{"compound": "Cs6AuH3Br2", "space_group": "C2/m", "method": "r2SCAN+rVV10", "energy offset between the first and second valence bands [eV]": 0.04}
{"compound": "Ba2Ru3O10", "space_group": "C2/m, No. 12", "method": "r²SCAN", "total magnetic moment per atom [μB per atom]": 0.00}
{"compound": "Ba6N3Te", "space_group": "P21/m, No. 11", "method": "r2SCAN+rVV10", "Fermi-level density of states [per eV per atom]": 0.10}
{"compound": "Sr3AuAl3Si2", "space_group": "P-62m", "method": "r²SCAN", "reflectance dip wavelength [nm]": 450, "R at the reflectance dip [%]": 52}
{"compound": "MgHfF6", "space_group": "R-3, No. 148", "method": "r²SCAN", "energy offset between the first and second valence bands [eV]": 0.00}
{"compound": "K2Cd2OSe2", "space_group": "C2/m, No. 12", "method": "r2SCAN+rVV10", "electron density-of-states effective mass [mₑ]": 0.23, "effective density of states at the conduction band edge at 300 K [cm⁻³]": 2.8e+18, "energy difference between the first and second conduction bands [eV]": 1.82, "valence-band hole effective mass [mₑ]": 1.0, "DOS effective mass m*_DOS (holes) [mₑ]": 2.4, "300 K effective density of valence-band states N_V [cm⁻³]": 9.2e+19}
{"compound": "Y2ScMgO", "space_group": "P4/mmm, No. 123", "method": "r²SCAN", "mean interband ε″ (800–2500 nm)": 20}
{"compound": "BaSe2S", "space_group": "P-421m, No. 113", "method": "r2SCAN+rVV10", "hydrostatic pressure coefficient of the energy gap [meV/GPa]": 15.5, "computed change in band gap per unit volumetric strain [eV]": -0.57, "computed rate of change of the minimum vertical gap with the natural logarithm of volume [eV]": -1.06, "K [GPa]": 36.7}
{"compound": "ScPd4Al3", "space_group": "R-3m, No. 166", "method": "r²SCAN", "orbital-resolved DOS at E_F for Sc 3d (eV⁻¹ per Sc atom)": 0.63, "orbital-resolved DOS at E_F for Pd 4d (eV⁻¹ per Pd atom)": 0.20, "orbital-resolved DOS at E_F for Al 3p (eV⁻¹ per Al atom)": 0.36}
{"compound": "disodium molybdate (Na2MoO4)", "space_group": "Fddd, No. 70", "method": "r2SCAN shifted to the HSE06 gap", "direct optical absorption onset E_onset at 1 μm⁻¹ [eV]": 5.93, "computed excess of the optical onset over the energy gap [eV]": 0.27, "direct optical absorption onset E_onset at 10 μm⁻¹ [eV]": 6.09, "absorption coefficient at 589 nm from direct transitions [per μm]": 0.00, "ideal solar cell efficiency for a 0.5 μm thick absorber with direct absorption only [%]": 0.0}
{"compound": "ordered Mg0.25Zn0.75Rh", "space_group": "R-3m, No. 166", "method": "r²SCAN", "Fermi-level density of states [per eV per atom]": 0.50}
{"compound": "Cs2Tl2MnCl6", "space_group": "C2/m, No. 12", "method": "r2SCAN+U+rVV10", "shortest Mn–Cl distance [angstrom]": 2.57, "shortest Tl–Cl distance [angstrom]": 3.01, "shortest Cs–Cl distance [angstrom]": 3.38}